corundum-type indium oxide, vanadium-on-indium substitution, 1 in every 16 substituted by r2SCAN → total spin magnetic moment of the cell 1.926 μB, largest local spin magnetic moment μ_spin 1.602 μB
BaB₂VO₆ in R-3, Be_{B} defect, 1 in every 8 substituted by r²SCAN+rVV10 → total spin magnetic moment of the cell 3 μB, largest local spin magnetic moment μ_spin 0.791 μB
β′-MoO3 in P21/c, Mn substituting for Mo (4-fold site), 1 in 8 by r2SCAN → total spin magnetic moment of the cell 1 μB, largest local spin magnetic moment μ_spin 0.910 μB
AcZn2PN4 in I-42m, neutral P-on-Zn antisite, 32-atom cell by TASK → total spin magnetic moment of the cell 0.999 μB, largest local spin magnetic moment μ_spin 0.275 μB
NiRb₂S₂ in Immm, As_{S} defect, 25% As doping by TASK → total spin magnetic moment of the cell 1 μB, largest local spin magnetic moment μ_spin 0.349 μB
TaInMn₂O₆ in R3, Pb_{In} defect, 1 in every 4 substituted by WC → total spin magnetic moment of the cell 1 μB, largest local spin magnetic moment μ_spin 4.265 μB
SnPb₇S₈ in P4/mmm, S_{Pb} (q = 0) defect (site 4 of 4), calculated in a cell of 32 atoms by r2SCAN (remark: doubtful: the moment doesn't fit the electron count, so bands are partly filled on this k-mesh) → total spin magnetic moment of the cell 2.516 μB, largest local spin magnetic moment μ_spin 1.507 μB
FeSr₂As₂O₆ in C2/m, V_{Sr} (q = 0) defect, calculated in a cell of 33 atoms by HSE06 → total spin magnetic moment of the cell 14 μB, largest local spin magnetic moment μ_spin 4.158 μB
AlGa₆P₅As₂ in Cm, V_{As} (q = 0) defect (site 2 of 2), calculated in a cell of 42 atoms by optPBE-vdW → total spin magnetic moment of the cell 1 μB, largest local spin magnetic moment μ_spin 0.185 μB
ZnN₄H₈Cl₂ in C2/m, Se_{Cl} defect, 1 in every 6 substituted by PBEsol → total spin magnetic moment of the cell 1 μB, largest local spin magnetic moment μ_spin 0.464 μB
wakefieldite (yttrium orthovanadate), Re_{Y} defect, 1 in every 8 substituted by r²SCAN+rVV10 → total spin magnetic moment of the cell 4 μB, largest local spin magnetic moment μ_spin 1.615 μB
YTl2InBr6 in R3, Pb substituting for In, 1 in 4 by LDA → total spin magnetic moment of the cell 1 μB, largest local spin magnetic moment μ_spin 0.587 μB
pyrochlore indium germanate, Na_{Ge} defect, 1 in every 8 substituted by r²SCAN+D3(BJ)-ATM → total spin magnetic moment of the cell 3 μB, largest local spin magnetic moment μ_spin 0.283 μB
FeY₇I₁₂ in R-3, Zr_{Y} defect (6-fold site), 1 in every 14 substituted by r²SCAN+rVV10 → total spin magnetic moment of the cell 1 μB, largest local spin magnetic moment μ_spin 1.293 μB
Cu₂CsCl₂I in P2₁/m, Clᵢ (q = 0) defect, calculated in a cell of 24 atoms by PBEsol (remark: doubtful) → total spin magnetic moment of the cell 0.330 μB, largest local spin magnetic moment μ_spin 0.062 μB
AgRbCsSb in P2₁/m, Ra_{Rb} defect, 1 in every 8 substituted by PBEsol (remark: doubtful) → total spin magnetic moment of the cell 0.217 μB, largest local spin magnetic moment μ_spin 0.017 μB